Task: estimate the r2SCAN result for monoclinic Li2CdTe2 in P2_1/m (at 0.5 GPa).
Answer: hole mass (harmonic mean over directions) 0.450 m_e

Task: estimate the r2SCAN+rVV10 result for rhombohedral C6H18Cr2N12 in R-3 (at 2 GPa).
Answer: largest spin moment on one atom 2.681 μB

Task: estimate the r2SCAN result for orthorhombic AgInTeS in I2_12_12_1 (-2% uniaxial strain along [100]).
Answer: calculated band gap 0.7 eV

Q: What does HSE06+D3 give for monoclinic In2Ga4TeS3Se2 in Cm (+1.5% shear strain between [010] and [001])?
A: The calculated band gap is 2.0 eV.

Task: estimate the r2SCAN result for monoclinic GeCu2O4 in C2/c (-1.5% biaxial strain in the (110) plane, other dimensions held).
Answer: net magnetic moment 0.0 μB/atom

Task: estimate the HSE06 result for anti-La2O3-type Mg3N2 (+1.5% biaxial strain in the (11-20) plane).
Answer: calculated band gap 2.7 eV
Measurements on unstrained Mg3N2 (anti-bixbyite, Ia-3) find a band gap of 2.8 eV.

Task: estimate the PBEsol result for orthorhombic Sr3GeH2 in Cmcm.
Answer: volume 25 Å³/atom

Q: What does LDA give for trigonal YMn2O6 in P-31m?
A: The density of states within about 0.2 eV of the Fermi level is 0.556 states/eV per atom, the spin polarisation near the Fermi level is 100 % and the largest spin moment on one atom is 2.077 μB.

Task: estimate the SCAN result for ZrTa6C7 in C2/m (+3% biaxial strain in the (001) plane).
Answer: density of states within about 0.4 eV of the Fermi level 0.302 states/eV per atom

Q: What does GW (G₀W₀@HSE06) give for orthorhombic C2H2N2O in Pnma?
A: The calculated smallest direct gap is 8.011 eV.

Task: estimate the PET-OMat-S+D3(BJ) (machine-learned potential) result for C18H10Te4 in P-1 (remark: without LO-TO splitting).
Answer: highest zone-center phonon frequency 3156 cm-1

Task: estimate the AM05 result for Zr2CrAu in P4/mmm (on the lattice of Zr2MoAu).
Answer: density of states within about 0.2 eV of the Fermi level 1.042 states/eV per atom and mean Fermi velocity 3.048 10⁵ m/s

Task: estimate the r2SCAN+rVV10 result for monoclinic C18H16S2 in P2_1/c (at 4.5 GPa).
Answer: calculated smallest direct gap 2.651 eV

Q: What does LDA give for antiperovskite Li3SeH (+1% biaxial strain in the (111) plane)?
A: The calculated band gap is 3.5 eV.

Task: estimate the optPBE-vdW result for tetragonal GeO2 in I4/m (remark: doubtful).
Answer: hole mass (harmonic mean over directions) 6.003 m_e

Q: What does PBEsol give for hexagonal CaCdSn in P6_3/mmc?
A: The lowest optical phonon at the zone centre (negative if imaginary) is -87.17 cm⁻¹.

Q: What does EAM (force field) give for trigonal PtCuNi in P3m1?
A: The shear modulus (Hill average) is 43.08 GPa, the Young's modulus (Hill average) is 117.7 GPa, the elastic constant C11 is 218.2 GPa, the elastic constant C12 is 137.6 GPa, the elastic constant C13 is 98.70 GPa and the elastic constant C33 is 220.0 GPa.

Q: What does r2SCAN+D3(BJ) give for LuZnPTe in R-3m?
A: The density is 6.875 g/cm³, the mean distance to the nearest neighbour is 2.663 Å, the lattice constant a is 4.052 Å, the lattice constant c is 40.65 Å and the mean distance from the Lu site to its 6 nearest neighbours is 2.911 Å.

Q: What does r2SCAN give for AgCuPS4 in I-4?
A: The density of states within about 0.2 eV of the Fermi level is 0.666 states/eV per atom.

Task: estimate the r2SCAN result for tetragonal Ti6VCrMn8 in I4/mmm.
Answer: formation energy 0.0 eV/atom

Q: What does HSEsol give for orthorhombic FeCuGe in Cmcm (on the lattice of FeCuSi)?
A: The calculated band gap is 0.0 eV.

Q: What does LDA give for tetragonal Ni2GeSi in P4/nmm?
A: The formation energy is -0.4 eV/atom.

Q: What does PBEsol give for tetragonal Cs3RbSe2 in P-4m2?
A: The formation energy is -1.1 eV/atom.

Q: What does r2SCAN give for tetragonal VCu8 in I4/mmm (on the lattice of VRh8)?
A: The mean distance to the nearest neighbour is 2.633 Å and the mean distance from the Cu site to its 12 nearest neighbours is 2.676 Å.